DFT results

scalar-relativistic CCSD(T) gives an isolated K⁰–Ge⁰ atom pair (lowest state found, head-on (180° c.m. scattering), c.m. energies) (remark: not checked against measurements) a distance of closest approach (at 1000 eV) of 0.523 Å and a distance of closest approach (at 3000 eV) of 0.3515 Å.